Computed values

Within RPBE//rev-vdW-DF2, the elementary step SiICH3* + * → CH3* + SiI* on tetragonal MoSi2(112) with Si termination (remark: not checked against measurements; the surface itself rearranges) is found to have an energy change of the surface reaction, each species adsorbed on its own of -0.29 eV.